Simulation summary

- (101) surface of α-cristobalite SiO₂ with a single-silanol density of 4.9 nm⁻², C atom (in C9H23Al2O2; bonded to 3 H and C; one of 4 alike) of the adsorbed product of the step O-SiMe3* + [AlMe2(OiPr)]2 → O-Al2Me3(OiPr)2* + SiMe4 (earlier: SiMe3(NMe2) binds at O-H and loses NMe2 as HNMe2), coverage 0.61 × 10¹⁴ cm⁻²: PBEsol ΔSCF on r²SCAN+rVV10 geometries (remark: not checked against measurements; the product may have lower forms) core-level C 1s binding-energy shift (relative to C bonded to 3 H and C in gaseous [AlMe2(OiPr)]2) -0.34 eV